{"compound": "HfZrO4", "space_group": "Pc", "system": "Y on Zr's site, polar orthorhombic phase, Hf and Zr in alternate (001) planes, charge +1, spin 1, about C1 symmetry, nucleus: O with 2 Hf at 2.11 to 2.15 Å, 1 O at 2.34 Å and 1 Y at 2.39 Å, 2.95 Å from the atom with the most spin", "method": "HSE06", "remark": "a lower, rearranged state exists", "p-projected spin magnetization within the atom's PAW sphere [electrons]": 0.517}
{"compound": "B4 zinc(II) oxide", "system": "Na–vacancy complex (Na_Zn–V_O), charge 0, spin 1/2, about Cs symmetry, nucleus: O with 4 Zn at 1.93 to 1.99 Å, 1.93 Å from the atom with the most spin, mean of 2 alike", "method": "HSE06", "remark": "this charge is never the stable one", "p-projected spin magnetization within the atom's PAW sphere [electrons]": 0.024}